Relaxed structures from a DFT study of the reaction AlH(CH3)2* → Al(CH3)2* + H* on Al-terminated RuAl(100) precovered with 1.9 tmm per nm²

They can include metastable forms and reference structures, such as a clean host or a free molecule. Learned potentials proposed many of the starting structures, and made any amorphous part.

A slab (Al48C8H12Ru36), relaxed in rev-vdW-DF2 with the first 48 atoms held:
104
Lattice="10.7907 0 0 -4.1503 9.9606 0 0 0 25" pbc="T T F"
Al 0 0 6
Al 4.15 0.83 6
Al 8.3 1.66 6
Al 1.66 2.49 6
Al 5.81 3.32 6
Al -0.83 4.15 6
Al 3.32 4.98 6
Al 7.471 5.81 6
Al 0.83 6.64 6
Al 4.98 7.471 6
Al -1.66 8.3 6
Al 2.49 9.131 6
Ru 2.075 0.415 7.496
Ru 6.225 1.245 7.496
Ru -0.415 2.075 7.496
Ru 3.735 2.905 7.496
Ru 7.886 3.735 7.496
Ru 1.245 4.565 7.496
Ru 5.395 5.395 7.496
Ru -1.245 6.225 7.496
Ru 2.905 7.056 7.496
Ru 7.055 7.886 7.496
Ru 0.415 8.716 7.496
Ru 4.565 9.546 7.496
Al 0 0 8.993
Al 4.15 0.83 8.993
Al 8.3 1.66 8.993
Al 1.66 2.49 8.993
Al 5.81 3.32 8.993
Al -0.83 4.15 8.993
Al 3.32 4.98 8.993
Al 7.471 5.81 8.993
Al 0.83 6.64 8.993
Al 4.98 7.471 8.993
Al -1.66 8.3 8.993
Al 2.49 9.131 8.993
Ru 2.075 0.415 10.489
Ru 6.225 1.245 10.489
Ru -0.415 2.075 10.489
Ru 3.735 2.905 10.489
Ru 7.886 3.735 10.489
Ru 1.245 4.565 10.489
Ru 5.395 5.395 10.489
Ru -1.245 6.225 10.489
Ru 2.905 7.056 10.489
Ru 7.055 7.886 10.489
Ru 0.415 8.716 10.489
Ru 4.565 9.546 10.489
Al 10.783 0.015 11.956
Al 4.157 0.838 11.97
Al 8.305 1.668 11.973
Al 1.67 2.465 11.975
Al 5.821 3.344 11.994
Al -0.847 4.169 11.987
Al 3.341 4.996 11.991
Al 7.454 5.768 12.002
Al 0.834 6.657 11.981
Al 4.97 7.457 11.984
Al -1.644 8.288 11.976
Al 2.466 9.112 11.979
Ru 1.259 4.539 13.443
Ru 7.06 7.852 13.442
Ru 2.084 0.385 13.491
Ru 6.232 1.246 13.511
Ru -0.399 2.127 13.525
Ru 3.715 2.938 13.537
Ru 4.549 9.529 13.5
Ru 7.934 3.736 13.576
Ru 5.358 5.43 13.607
Ru -1.282 6.235 13.556
Ru 2.956 7.047 13.578
Ru 0.366 8.717 13.56
Al -0.002 0.003 14.678
Al 0.83 6.623 14.715
Al 4.138 0.851 14.773
Al 8.33 1.646 14.788
Al 5.81 3.331 14.773
Al 2.474 9.117 14.791
Al 1.673 2.412 14.925
Al -0.705 4.215 15.016
Al 3.215 4.972 15.035
Al 7.461 5.755 14.965
Al 5.094 7.527 15.032
Al -1.786 8.29 15.022
C 1.641 2.52 17.056
C 0.013 4.377 17.054
C 2.521 4.832 17.075
C 7.4 5.9 17.095
C 5.79 7.769 17.059
C -2.483 8.198 17.061
C 1.391 3.922 17.152
C 7.164 7.303 17.163
H 5.647 8.827 17.326
H 0.823 1.86 17.367
H 2.628 2.175 17.387
H 6.571 5.249 17.395
H -0.13 5.425 17.356
H 8.378 5.547 17.437
H 2.295 5.86 17.39
H -2.694 9.234 17.361
H -0.685 3.721 17.598
H 3.409 4.449 17.6
H 5.087 7.134 17.62
H -1.602 7.814 17.599
